Computed values

We ran r²SCAN ΔSCF on r²SCAN+rVV10 geometries on an O atom (bonded to Ru) of intact adsorbed RuO4 on clean (001)-oriented monoclinic HfO2 surface (surface coverage 0.95 nm⁻²) (remark: not checked against measurements; the surface is metastable, as it has a lower form; a bond of the surface opens) and found that its initial-state part of the O 1s shift (relative to O bonded to Ru in gaseous RuO4) is 0.61 eV.